DFT results

Task: estimate the r²SCAN result for an O atom (neighbours Ga at 1.82 Å (which has 3 O), Zn at 1.92 Å (4 O), In at 2.24 Å (6 O); 1.96 Å from the defect) at an O vacancy (charge +1; the missing O was bonded to 1 Ga and 2 Zn; nearest metals Ga at 1.5 Å, Zn at 1.8 Å, Zn at 2.1 Å, Zn at 3.4 Å and Ga at 3.6 Å) in low-density non-crystalline InGaZnO₄ (mass density 5.24 g/cm³) (remark: a learned potential made the glass; this form is never the stable one in HSE06).
Answer: s-orbital spin population in the atom's PAW sphere 0.005 electrons and atomic p spin population (PAW sphere) 0.064 electrons